DFT results

Crystal & Space group & Theory & Result \\
\hline
NbTeBr3 & P2/c & r²SCAN+rVV10 & number of electrons in occupied 4d states per Nb atom 3.9; number of electrons in occupied 5s states per Te atom 1.8; mean energy of the filled tellurium 5s states measured from the valence band edge -10.98 eV; number of electrons in occupied 5p states per Te atom 3.9; mean energy of the filled tellurium 5p states measured from the valence band edge -2.71 eV; number of electrons in occupied 4p states per Br atom 5.3 \\
Y$_2$GeSe$_4$ & Fd$\bar{3}$m & r²SCAN+rVV10 & number of electrons in occupied 4d states per Y atom 1.8; number of electrons in occupied 4s states per Ge atom 1.9; mean energy of the filled germanium 4s states measured from the valence band edge -6.96 eV; number of electrons in occupied 4p states per Ge atom 1.8; number of electrons in occupied 4p states per Se atom 4.6; mean energy of the filled selenium 4p states measured from the valence band edge -2.67 eV \\
La(CN$_2$)Cl & P2$_1$/m & r²SCAN & number of electrons in occupied 2p states per N atom 3.8; mean energy of the filled nitrogen 2p states measured from the valence band edge -2.82 eV; number of electrons in occupied 3p states per Cl atom 5.4; mean energy of the filled chlorine 3p states measured from the valence band edge -2.45 eV \\
Fe$_2$Co$_2$Ni$_2$GaAl & P$\bar{4}$m2 & r²SCAN & number of electrons in occupied 3d states per Fe atom 6.6; occupied Fe 3d band center relative to the Fermi level -3.82 eV; number of electrons in occupied 3d states per Co atom 7.8; occupied Co 3d band center relative to the Fermi level -2.92 eV; number of electrons in occupied 3d states per Ni atom 8.8; occupied Ni 3d band center relative to the Fermi level -2.83 eV \\
Mg$_4$Au$_2$In$_5$ & P2/m & r²SCAN & number of electrons in occupied 5d states per Au atom 9.8; occupied Au 5d band center relative to the Fermi level -5.32 eV; number of electrons in occupied 5s states per In atom 1.4; occupied In 5s band center relative to the Fermi level -5.34 eV; number of electrons in occupied 5p states per In atom 2.5; occupied In 5p band center relative to the Fermi level -3.13 eV \\
KH$_2$SI & Pmma & r²SCAN+rVV10 & number of electrons in occupied 3p states per K atom 6.0; mean energy of the filled potassium 3p states measured from the valence band edge -12.33 eV; number of electrons in occupied 1s states per H atom 0.6; mean energy of the filled hydrogen 1s states measured from the valence band edge -5.04 eV; number of electrons in occupied 3p states per S atom 4.5; number of electrons in occupied 5p states per I atom 5.7 \\
KBiCuCl$_5$ & C2/c & r²SCAN+rVV10 & number of electrons in occupied 3p states per K atom 6.0; mean energy of the filled potassium 3p states measured from the valence band edge -13.50 eV; number of electrons in occupied 6s states per Bi atom 2.0; mean energy of the filled bismuth 6s states measured from the valence band edge -10.71 eV; number of electrons in occupied 6p states per Bi atom 1.8; number of electrons in occupied 3d states per Cu atom 9.8 \\
Ti$_6$Pd$_5$Ge & Cmmm & r²SCAN & number of electrons in occupied 4p states per Ge atom 3.2; occupied Ge 4p band center relative to the Fermi level -3.62 eV \\
Y3ZnAl3Ge2 & P-62m & r²SCAN & number of electrons in occupied 4d states per Y atom 2.3; occupied Y 4d band center relative to the Fermi level -2.55 eV; number of electrons in occupied 3d states per Zn atom 9.9; occupied Zn 3d band center relative to the Fermi level -8.16 eV; number of electrons in occupied 3p states per Al atom 2.3; occupied Al 3p band center relative to the Fermi level -3.53 eV \\
Sc$_2$Co$_2$Ge & Immm & r²SCAN & number of electrons in occupied 3d states per Sc atom 1.9; occupied Sc 3d band center relative to the Fermi level -1.90 eV; number of electrons in occupied 3d states per Co atom 7.9; occupied Co 3d band center relative to the Fermi level -1.98 eV; number of electrons in occupied 4s states per Ge atom 1.4; occupied Ge 4s band center relative to the Fermi level -9.28 eV \\
KNa(SH)$_2$ & C2/m & r²SCAN+rVV10 & number of electrons in occupied 3p states per K atom 6.0; mean energy of the filled potassium 3p states measured from the valence band edge -12.86 eV; number of electrons in occupied 1s states per H atom 0.6; mean energy of the filled hydrogen 1s states measured from the valence band edge -5.30 eV; number of electrons in occupied 3p states per S atom 5.0; mean energy of the filled sulfur 3p states measured from the valence band edge -1.57 eV \\
WPd2 & Immm & r²SCAN & number of electrons in occupied 5d states per W atom 4.8; occupied W 5d band center relative to the Fermi level -3.01 eV; number of electrons in occupied 4d states per Pd atom 9.1; occupied Pd 4d band center relative to the Fermi level -3.83 eV \\
BaY$_2$ZnO$_5$ & Pnma & r²SCAN & number of electrons in occupied 5p states per Ba atom 5.9; mean energy of the filled barium 5p states measured from the valence band edge -11.39 eV; number of electrons in occupied 4d states per Y atom 1.3; mean energy of the filled yttrium 4d states measured from the valence band edge -2.80 eV; number of electrons in occupied 3d states per Zn atom 9.9; mean energy of the filled zinc 3d states measured from the valence band edge -5.09 eV \\
KHgPaCl$_6$ & P$\bar{3}$1c & r²SCAN+rVV10 & number of electrons in occupied 3p states per K atom 6.0; mean energy of the filled potassium 3p states measured from the valence band edge -13.35 eV; number of electrons in occupied 5d states per Hg atom 10; mean energy of the filled mercury 5d states measured from the valence band edge -4.11 eV; number of electrons in occupied 6d states per Pa atom 2.5; number of electrons in occupied 5f states per Pa atom 1.6 \\
Cs$_2$ZnF$_4$ & I4/mmm & r²SCAN & number of electrons in occupied 5p states per Cs atom 5.9; mean energy of the filled cesium 5p states measured from the valence band edge -5.60 eV; number of electrons in occupied 3d states per Zn atom 10; mean energy of the filled zinc 3d states measured from the valence band edge -3.09 eV; number of electrons in occupied 2p states per F atom 5.8; mean energy of the filled fluorine 2p states measured from the valence band edge -1.85 eV \\
C$_{15}$H$_9$N$_3$O$_2$ & P$\bar{1}$ & r²SCAN+rVV10 & number of electrons in occupied 2p states per C atom 2.6; mean energy of the filled carbon 2p states measured from the valence band edge -5.09 eV; number of electrons in occupied 1s states per H atom 0.7; mean energy of the filled hydrogen 1s states measured from the valence band edge -5.93 eV; number of electrons in occupied 2p states per O atom 4.6; mean energy of the filled oxygen 2p states measured from the valence band edge -3.62 eV \\
CaICl & Pnma & r²SCAN+rVV10 & number of electrons in occupied 5p states per I atom 5.7; mean energy of the filled iodine 5p states measured from the valence band edge -0.86 eV; number of electrons in occupied 3p states per Cl atom 5.8; mean energy of the filled chlorine 3p states measured from the valence band edge -2.48 eV \\
ScCu$_5$Ga$_2$ & P4/mmm & r²SCAN & number of electrons in occupied 3d states per Sc atom 2.0; occupied Sc 3d band center relative to the Fermi level -2.44 eV; number of electrons in occupied 3d states per Cu atom 9.7; occupied Cu 3d band center relative to the Fermi level -3.39 eV; number of electrons in occupied 4s states per Ga atom 1.3; occupied Ga 4s band center relative to the Fermi level -7.11 eV \\
La2Zn4Al3Sn & P-4m2 & r²SCAN & number of electrons in occupied 3p states per Al atom 2.7; occupied Al 3p band center relative to the Fermi level -2.71 eV; number of electrons in occupied 5s states per Sn atom 1.4; occupied Sn 5s band center relative to the Fermi level -7.94 eV; number of electrons in occupied 5p states per Sn atom 3.1; occupied Sn 5p band center relative to the Fermi level -3.49 eV \\
Ba2MgGe2O7 & P-421m & r²SCAN & number of electrons in occupied 5p states per Ba atom 5.9; mean energy of the filled barium 5p states measured from the valence band edge -9.78 eV; number of electrons in occupied 4s states per Ge atom 0.5; mean energy of the filled germanium 4s states measured from the valence band edge -6.09 eV; number of electrons in occupied 4p states per Ge atom 1.0; mean energy of the filled germanium 4p states measured from the valence band edge -3.09 eV \\
LaPtP & P6$_3$/mmc & r²SCAN & number of electrons in occupied 3p states per P atom 3.7; occupied P 3p band center relative to the Fermi level -3.80 eV \\
KNbOBr$_2$Cl$_2$ & C2 & r²SCAN+rVV10 & number of electrons in occupied 4p states per Br atom 5.3; mean energy of the filled bromine 4p states measured from the valence band edge -1.14 eV; number of electrons in occupied 3p states per Cl atom 5.4; mean energy of the filled chlorine 3p states measured from the valence band edge -1.89 eV \\
Ba$_7$PdAu$_4$ & Cm & r²SCAN & number of electrons in occupied 5p states per Ba atom 6.0; occupied Ba 5p band center relative to the Fermi level -14.37 eV; number of electrons in occupied 4d states per Pd atom 9.7; occupied Pd 4d band center relative to the Fermi level -2.83 eV; number of electrons in occupied 5d states per Au atom 9.9; occupied Au 5d band center relative to the Fermi level -4.69 eV \\
Cu$_3$MgV$_4$O$_{14}$ & P1 & r²SCAN+U & number of electrons in occupied 3d states per Cu atom 9.1; mean energy of the filled copper 3d states measured from the valence band edge -3.14 eV; number of electrons in occupied 3d states per V atom 2.9; mean energy of the filled vanadium 3d states measured from the valence band edge -3.39 eV; number of electrons in occupied 2p states per O atom 4.9; mean energy of the filled oxygen 2p states measured from the valence band edge -2.53 eV \\